According to r²SCAN + SOC, conduction-band electrons in Rb2TiF6 (rubidium hexafluorotitanate) (P6_3mc) (remark: The electrons are so heavy that they may hop rather than move in bands, which the calculation assumes) has a highest power factor over relaxation time (300 K) of 2.6 ×10¹⁰ W/(m K² s), a highest power factor over relaxation time (600 K) of 1.6 ×10¹⁰ W/(m K² s) and a highest power factor over relaxation time (900 K) of 1.1 ×10¹⁰ W/(m K² s).